At the PBEsol+D3(BJ) level, Ba₁₀CaLa [I4/mmm, tetragonal] shows a density of states within about 0.4 eV of the Fermi level of 1.625 states/eV per atom.